| Compound | Case | Theory | Remark | Segregation energy from the film's middle (negative if favorable) [eV per Nb] |
|---|---|---|---|---|
| a free-standing (-111) film of 6 cation layers cut from monoclinic (P21/c) HfO2 | bare, doped with 1 Nb for Hf and 1 N for O per 44 Å² cell, dopants in the outermost cation layer | PBEsol on r2SCAN+rVV10 geometries | the same calculation in r2SCAN+rVV10 missed its lab check | -0.480 |